DFT results

Within DFT-r2SCAN, OsEr3 (space group Pnma) is found to have an unscreened intraband plasma energy of 2.10 eV, an energy of the lowest-lying plasmon of 13.62 eV, a solar absorptance αs (opaque) of 45 %, a luminous transmittance of a 10 nm thick film of 23 %, a width of the hyperbolic frequency range of 0.00 eV and an absorptive part ε2 of the interband dielectric function averaged from 800 to 2500 nm of 37. MgAg5Ga2 (space group I4/mmm) was studied in DFT-r2SCAN, where its unscreened intraband plasma energy equals 7.93 eV, its smallest principal Drude plasma energy ħω_p equals 7.73 eV, its energy of the lowest-lying plasmon equals 9.28 eV, its plasmonic figure of merit −ε′/ε″ at 633 nm equals 3.0, its solar absorptance αs (opaque) equals 17 % and its luminous transmittance of a 10 nm thick film equals 39 %. Within DFT-r2SCAN, MgSc2Ca (space group P4mm) is found to have an unscreened intraband plasma energy of 2.62 eV, a smallest principal Drude plasma energy ħω_p of 2.01 eV, an energy of the lowest-lying plasmon of 11.19 eV, a plasmonic figure of merit −ε′/ε″ at 633 nm of 0.41, a solar absorptance αs (opaque) of 40 % and a luminous transmittance of a 10 nm thick film of 32 %. Au7Cu2Pd3 (space group Fmmm) was studied in DFT-r2SCAN, where its unscreened intraband plasma energy equals 6.95 eV, its smallest principal Drude plasma energy ħω_p equals 6.70 eV, its plasmonic figure of merit −ε′/ε″ at 633 nm equals 0.50, its solar absorptance αs (opaque) equals 32 %, its luminous transmittance of a 10 nm thick film equals 32 % and its width of the hyperbolic frequency range equals 0.00 eV. Cu2TiSc3 (space group P4mm) was studied in DFT-r2SCAN, where its unscreened intraband plasma energy equals 3.16 eV, its smallest principal Drude plasma energy ħω_p equals 1.65 eV, its energy of the lowest-lying plasmon equals 13.31 eV, its plasmonic figure of merit −ε′/ε″ at 633 nm equals 0.32, its solar absorptance αs (opaque) equals 44 % and its luminous transmittance of a 10 nm thick film equals 36 %. Within DFT-r2SCAN, InZr2ScN (space group P4/mmm) is found to have an unscreened intraband plasma energy of 3.38 eV, a smallest principal Drude plasma energy ħω_p of 3.12 eV, an energy of the lowest-lying plasmon of 13.14 eV, a solar absorptance αs (opaque) of 49 %, a luminous transmittance of a 10 nm thick film of 17 % and a width of the hyperbolic frequency range of 0.00 eV. Within DFT-r2SCAN, Ag2RuLa5 (space group Pbam) is found to have an unscreened intraband plasma energy of 2.28 eV, a smallest principal Drude plasma energy ħω_p of 1.97 eV, an energy of the lowest-lying plasmon of 11.03 eV, a plasmonic figure of merit −ε′/ε″ at 633 nm of 0.25, a solar absorptance αs (opaque) of 40 % and a luminous transmittance of a 10 nm thick film of 28 %. Within r2SCAN+rVV10, RaLiPo2 (space group P4/nmm) is found to have an unscreened intraband plasma energy of 4.17 eV, a smallest principal Drude plasma energy ħω_p of 0.08 eV, an energy of the lowest-lying plasmon of 2.01 eV, a width of the transparency window above the plasmon of 0.70 eV, a solar absorptance αs (opaque) of 55 % and a luminous transmittance of a 10 nm thick film of 88 %. Within DFT-r2SCAN, NbMnFeGe (space group F-43m) is found to have an unscreened intraband plasma energy of 2.64 eV, an energy of the lowest-lying plasmon of 20.29 eV, a solar absorptance αs (opaque) of 45 %, a luminous transmittance of a 10 nm thick film of 24 % and an absorptive part ε2 of the interband dielectric function averaged from 800 to 2500 nm of 39. Within DFT-r2SCAN, HfVZn4 (space group F-43m) is found to have an unscreened intraband plasma energy of 2.87 eV, an energy of the lowest-lying plasmon of 14.79 eV, a solar absorptance αs (opaque) of 45 %, a luminous transmittance of a 10 nm thick film of 17 % and an absorptive part ε2 of the interband dielectric function averaged from 800 to 2500 nm of 27. SnIn3Mg3 (space group P63/m) was studied in DFT-r2SCAN, where its unscreened intraband plasma energy equals 6.07 eV, its smallest principal Drude plasma energy ħω_p equals 5.91 eV, its energy of the lowest-lying plasmon equals 11.60 eV, its plasmonic figure of merit −ε′/ε″ at 633 nm equals 2.6, its solar absorptance αs (opaque) equals 11 % and its luminous transmittance of a 10 nm thick film equals 15 %. Within DFT-r2SCAN, AlAu2Y (space group P63/mmc) is found to have an unscreened intraband plasma energy of 4.74 eV, a smallest principal Drude plasma energy ħω_p of 3.98 eV, an energy of the lowest-lying plasmon of 13.26 eV, a plasmonic figure of merit −ε′/ε″ at 633 nm of 0.07, a solar absorptance αs (opaque) of 41 % and a luminous transmittance of a 10 nm thick film of 35 %. Within DFT-r2SCAN, AlAu6Sc5 (space group Immm) is found to have an unscreened intraband plasma energy of 3.66 eV, a smallest principal Drude plasma energy ħω_p of 3.10 eV, an energy of the lowest-lying plasmon of 12.14 eV, a plasmonic figure of merit −ε′/ε″ at 633 nm of 0.25, a solar absorptance αs (opaque) of 41 % and a luminous transmittance of a 10 nm thick film of 42 %. Zn17La2 (space group R-3m) was studied in DFT-r2SCAN, where its unscreened intraband plasma energy equals 4.07 eV, its smallest principal Drude plasma energy ħω_p equals 4.01 eV, its energy of the lowest-lying plasmon equals 12.40 eV, its plasmonic figure of merit −ε′/ε″ at 633 nm equals 0.10, its solar absorptance αs (opaque) equals 33 % and its luminous transmittance of a 10 nm thick film equals 11 %. Within DFT-r2SCAN, GaRhNiMg (space group F-43m) is found to have an unscreened intraband plasma energy of 5.29 eV, an energy of the lowest-lying plasmon of 16.49 eV, a plasmonic figure of merit −ε′/ε″ at 633 nm of 0.13, a solar absorptance αs (opaque) of 41 %, a luminous transmittance of a 10 nm thick film of 31 % and an absorptive part ε2 of the interband dielectric function averaged from 800 to 2500 nm of 24. CaLa3Cu2 (space group Pmc21) was studied in DFT-r2SCAN, where its unscreened intraband plasma energy equals 2.49 eV, its smallest principal Drude plasma energy ħω_p equals 2.06 eV, its energy of the lowest-lying plasmon equals 10.80 eV, its plasmonic figure of merit −ε′/ε″ at 633 nm equals 0.49, its solar absorptance αs (opaque) equals 39 % and its luminous transmittance of a 10 nm thick film equals 29 %.